{"formula": "beryllium (Be)", "sg": "No. 194", "case": "[10-10] tensile deformation with full transverse and shear relaxation", "xc": "PBEsol", "remark": "the same calculation in r2SCAN missed its lab check", "ideal tensile strength (first peak of the true stress) [GPa]": 31.7}
{"formula": "rutile (titania)", "case": "substitutional Os on the Ti site, charge +1, spin 3/2, about D2h symmetry, nucleus: Ti with 6 O at 1.91 to 2.01 Å, 3.6 Å from the atom with the most spin, mean of 4 alike", "xc": "DD-PBE0 on HSE06 geometries", "remark": "not checked against measurements", "quadrupole coupling eQVzz/h of ⁴⁷Ti [MHz]": -17.2}
{"formula": "alpha-Al2O3", "sg": "R-3c", "case": "Y on Al's site next to a vacancy of O, net spin 0 μB at charge 0 and 1 μB at charge -1", "xc": "DD-r²SCAN", "remark": "such values missed their lab check", "vertical emission energy if radiative (electron capture at charge 0) [eV]": 0.81, "vertical photoionization energy (electron release from charge -1) [eV]": 3.47, "vertical emission energy if radiative (hole capture at charge -1) [eV]": 6.68, "vertical photoionization energy (hole release from charge 0) [eV]": 9.34}
{"formula": "GaN(0001) having three Ga–NH2 and one Ga–NH3 per four top-layer Ga atoms, with 8.6 Ga–NH2 per nm² then converted to Ga–Cl", "case": "removal of one surface atom as GaCl3(g), surface unit cell of 1.05 nm²", "xc": "rev-vdW-DF2//r²SCAN+rVV10", "remark": "not checked against measurements; an upper bound; the polar slab has an unscreened field", "removal energy (at the easiest site found, with any ligands taken from the surface) [eV]": 4.34}
{"formula": "OH on Se's site in free-standing monolayer WSe2 (2H) under 2% biaxial compression", "xc": "r²SCAN+rVV10", "remark": "not checked against measurements", "formation energy when neutral (from O2 gas, H2 gas and solid Se) [eV]": -0.61}
{"formula": "hexagonal SiC (4H, P6₃mc) containing 7.6×10²⁰ S atoms/cm³ in place of 1.56% of the C atoms", "case": "periodic array of neutral dopants, hexagonal site beside 4 Si, at the undoped r2SCAN lattice, site symmetry m, no SOC", "xc": "LAK on r²SCAN geometries", "remark": "not checked against measurements; another form is close in energy, and other methods may prefer it", "shift on doping of the lowest level into which the conduction band edge splits [eV]": -1.085, "spectral weight of the lowest level into which the conduction band edge splits [%]": 11, "shift on doping of the second-lowest level into which the conduction band edge splits [eV]": -0.051, "spectral weight of the second-lowest level into which the conduction band edge splits [%]": 74}
{"formula": "trinickel silicide (Ni3Si)", "sg": "No. 221", "case": "substitutional Ru on the Si site, chemical potentials bounded by the elemental phases or spontaneous vacancy formation, competing compounds not considered", "xc": "PBEsol on r²SCAN geometries", "remark": "not checked against measurements", "solution energy (Ni-rich, Ru from bulk Ru) [eV]": 1.37, "solution energy (Si-rich, Ru from bulk Ru) [eV]": 3.48}
{"formula": "a-InGaZnO (In:Ga:Zn = 5:1:6)", "case": "30 In atoms, quenched structure 6, no defects", "xc": "LAK on r²SCAN geometries", "remark": "such values missed their lab check, which had only other elements; a learned potential made the glass", "mean size of the quadrupole coupling C_Q of ¹¹⁵In (over all) [MHz]": 190, "mean size of the quadrupole coupling C_Q of ¹¹⁵In (over the 17 bonded to 5 O) [MHz]": 207, "mean size of the quadrupole coupling C_Q of ¹¹⁵In (over the 13 bonded to 6 O) [MHz]": 167}
{"formula": "bare Cu2O(111)", "case": "C atom (bonded to O and Mo, and to Cu of the surface) of intact adsorbed Mo(CO)6, coverage 0.81 per nm²", "xc": "HSE06 ΔSCF on r²SCAN+rVV10 geometries", "remark": "not checked against measurements; another termination may be more stable; the surface is metastable, as it has a lower form; partly dissociated, with a bond stretched by over 18%; includes a rearrangement of the slab; a bond of the surface opens; less sure, as electrons probably drifted into a level that the hole pulls down", "core-level C 1s binding-energy shift (relative to C bonded to O and Mo in gaseous hexacarbonylmolybdenum) [eV]": -1.53}
{"formula": "the aqueous cleavage of the Si-Si bond of SiH(SiH3)2-SiH3 (a cluster model of silicon) by OH⁻", "case": "no further explicit waters, etchant at 1 mol/L, associative path", "xc": "PBE0-D3(BJ)/SMD//B3LYP-D4", "remark": "this method missed its lab check; with so few waters the separated reactants lie too high, so the etchant seems too reactive", "Gibbs energy of the product complex relative to the separated reactants (25 °C) [kJ/mol]": -63.8}
{"formula": "amorphous SiO2 with 4.1 OH/nm²", "case": "band of the Si-O stretch of OH bonded to Hf and Si (one mode per cell) at the reacting site after the step (O)2HfCl2* + H2O → (O)2HfCl(OH)* + HCl (earlier: HfCl4 binds at O-H and loses Cl as HCl, then the grafted group loses Cl as HCl to another O-H), 1.5 nm² supercell", "xc": "rev-vdW-DF2", "remark": "such values missed their lab check in r2SCAN+rVV10; one small patch, and a learned potential made the glass; the product may have lower forms", "harmonic wavenumber [cm-1]": 788}
{"formula": "alpha-quartz germania", "case": "Al–F defect pair (Al_Ge–F_O), charge -1, spin 1/2, about C1 symmetry, nucleus: Ge with 3 O at 1.79 Å, with the most spin", "xc": "r²SCAN on HSE06 geometries", "remark": "this charge is never the stable one", "quadrupole coupling eQVzz/h of ⁷³Ge [MHz]": 15.2, "net spin on the atom (in its Voronoi cell) [electrons]": 0.459}
{"formula": "an As dangling bond (backed by one Al, one Ga and one In) near the interface of Al2O3 on As-terminated In0.5Ga0.5As(001)", "case": "1.1 Å into the In0.5Ga0.5As from interface 1, the upper As-terminated (001) face of In0.5Ga0.5As against Al2O3, total charge 0, reaction: among the atoms of As-H + HF, a step that breaks As-H, Al-O and F-H and forms As-As, O-Al, O-Al, Al-O, Al-O and H-H", "xc": "r²SCAN+rVV10", "remark": "one path at one site in one model; an end point may not be fully relaxed; may include a change elsewhere in the stack; not checked against measurements", "reaction energy (final less initial state) [eV]": -1.50}
{"formula": "Cu substituting for Al at the RuAl(110)/N-terminated TiN(111) coincidence interface", "case": "A = 1.64 nm² per solute, coincidence lattice of 13:21 surface meshes, azimuthal rotation 11.3°, TiN strained by 1.7% and -1.2%", "xc": "r²SCAN", "remark": "not checked against measurements; an idealized interface, with no sites tried inside the TiN; the host has moments that may be an artifact; may not be fully relaxed", "free-surface segregation energy from a substitutional site in bulk RuAl (negative if bound) (solute on the TiN fracture surface) [eV]": 0.69}
{"formula": "reaction HCOOH* → HCO* + OH* on Ru(10-15) precovered with 2.2 tmm per nm²", "case": "1.35 nm² cell, tmm: trimethylenemethane", "xc": "rev-vdW-DF2", "remark": "this method missed its lab check on clean surfaces' barriers; the layer has a lower arrangement that the search missed; counts from the reactant's rearranged layer; the search may have missed a lower arrangement of the layer; any barrier to entering the layer is left out", "energy of the transition state relative to the gas-phase reactant [eV]": -0.72}
{"formula": "W_2 on H-terminated Ge(100)-(2×1), one H per dimer atom", "case": "lowest-energy motif found, surface reactions not excluded", "xc": "PBEsol", "remark": "the same calculation in r2SCAN+rVV10 missed its lab check; an atom lies within the surface; includes the cost of raising sunken adatoms to the surface; it reacts with the surface, and a lower structure may well be missing", "binding energy per atom against isolated adatoms (positive if bound) [eV]": 0.28}
{"formula": "CH3F adsorbed on Al/Ru-terminated RuAl(110)", "xc": "rev-vdW-DF2", "zero-point energy change on adsorption [eV]": 0.02, "net Bader charge on the adsorbate [e]": -0.04, "work function change on adsorption (one adsorbate per 1.01 nm²) [eV]": -0.57, "highest harmonic wavenumber of the adsorbate [cm-1]": 3050}
{"formula": "cubic scandia", "case": "vacancy–H defect pair (V_Sc–H_i), charge 0, C1 symmetry, atom: the defect's O, with 1 O and 3 Sc as neighbours", "xc": "r²SCAN", "single-atom (Einstein) wavenumber (stiffest axis, with all other atoms held) [cm-1]": 614, "single-atom (Einstein) wavenumber (middle axis, with all other atoms held) [cm-1]": 446, "single-atom (Einstein) wavenumber (softest axis, with all other atoms held) [cm-1]": 288}
{"formula": "acid hydrolysis of the Si–O bond in the SiO2 cluster model Si(OH)2F-OSi(OH)3 by aqueous H3O⁺", "case": "associative attack at 1 molar etchant, with 4 more water molecules included explicitly", "xc": "PBE0-D3(BJ)/SMD//B3LYP-D4", "remark": "this method missed its lab check; probably too high, as the hydronium must stay beside the bond", "Gibbs energy barrier at 25 °C (largest rise from the reactants or any minimum reached first) [kJ/mol]": 63.7, "log10 of the Eyring rate per bond in s⁻¹ (25 °C, 1 mol/L of etchant)": 1.6}
{"formula": "H-containing amorphous SiOCN (11 at.% H, simulated as Si40O40N18C10H14)", "case": "reaction Si-O + CH3OH → Si-OCH3 + H-O of one molecule with one Si-O bond, scission of a representative 1.62 Å bond, with 2 O and 2 N around the attacked silicon and 2 Si subtending 130° at the leaving oxygen", "xc": "transition-state theory on r²SCAN+rVV10", "remark": "not checked against measurements; the glass is a bond-switching model; may be several orders of magnitude too high; no tunnelling or back reaction", "log10 of the rate constant in s⁻¹ (once the molecule is beside the bond, 25 °C)": -31.3, "log10 of the rate per bond in s⁻¹ (in equilibrium with the gas at 1 bar, 25 °C)": -38.4}
{"formula": "reaction MoCp(CO)2(NO)* + O* → MoCp(CO)(NO)* + CO2* on Mo(111)", "xc": "harmonic transition-state theory on r²SCAN+rVV10//rev-vdW-DF2", "remark": "the same calculation in rev-vdW-DF2 missed its lab check on barriers; an adsorbate's ring lies on the surface, and has nearly left its metal; a much lower path may exist; the path's real top is probably higher; only an estimate, as no saddle converged", "log10 of the forward rate constant in s⁻¹ (200 °C, per site at unit coverages)": -17.4, "log10 of the forward rate constant in s⁻¹ (300 °C, per site at unit coverages)": -12.2, "log10 of the forward rate constant in s⁻¹ (400 °C, per site at unit coverages)": -8.5}
{"formula": "amorphous GaZnO_x (Ga/Zn = 1/2)", "case": "Zn atom (bonded to 4 O; 3.31 Å from the defect) at an O vacancy (charge +2; the missing O was bonded to 1 Ga and 2 Zn; nearest metals Zn at 2.3 Å, Zn at 2.6 Å, Ga at 2.9 Å, Zn at 3.1 Å and Zn at 3.1 Å)", "xc": "r²SCAN", "remark": "such values missed their lab check; a learned potential made the glass", "quadrupole coupling C_Q of ⁶⁷Zn [MHz]": 19.1, "field-gradient asymmetry η": 0.28}
{"formula": "ZnSe (F-43m) with N on 1.56% of the Se sites (3.4×10²⁰ cm⁻³)", "case": "periodic array of neutral dopants, at the undoped r2SCAN lattice, no spin-orbit coupling", "xc": "r²SCAN", "remark": "not checked against measurements", "Fermi level below the valence band edge [eV]": 0.086, "Fermi level below the conduction band edge [eV]": 1.862}
{"formula": "silicon (100)-(2×1) surface with one NH2 group and one hydrogen atom per dimer and the groups lined up on one side of the row", "case": "band of the bend of NH bonded to two Si (the lower in wavenumber of 2 such; one mode per cell) at the reacting site after the step N-H* + SiMe3(NMe2) → N-SiMe3* + HNMe2, 1.2 nm² supercell", "xc": "rev-vdW-DF2", "remark": "not checked against measurements; the product may have lower forms", "infrared intensity (per cell, field normal to the surface) [km/mol]": 9.4}